Calculated properties

optB88-vdW//rev-vdW-DF2 predicts that the reaction Ru(dmbd)(CO)3* → Ru(dmbd)(CO)2* + CO* on Ru(0001) precovered with 7.5 O per nm² (1.59 nm² cell, dmbd: 2,3-dimethylbutadiene) (remark: the same calculation in rev-vdW-DF2 missed its lab check on clean surfaces' barriers) has an apparent activation energy relative to the gas-phase reactant of -2.07 eV and a transition-state destabilization relative to the clean surface, both energies referenced to the gas (positive = less stable) of 1.29 eV.